DFT results

Task: estimate the DFT-r2SCAN result for a regular Si–O bond near the SiO$_{2}$/Si$_{0.75}$Ge$_{0.25}$(001) interface, with the Si$_{0.75}$Ge$_{0.25}$ strained to Si (0.8 Å into the amorphous SiO2 from interface 1, total charge 0, reaction: Si-O + HF → Si-F + H-O) (remark: one path at one site in one model; only H's modes are counted, with one too many at the saddle; not checked against measurements).
Answer: zero-point energy correction to the forward activation energy, with hydrogen -0.063 eV, change in forward barrier height due to zero-point energy, deuterated -0.044 eV, zero-point correction to the reverse barrier with hydrogen -0.082 eV, zero-point vibrational energy correction to the reverse activation barrier, deuterium isotope -0.058 eV, ZPE(final state) − ZPE(initial state), H isotope 0.019 eV and ΔE$_{ZPE}$ (reaction, D) 0.014 eV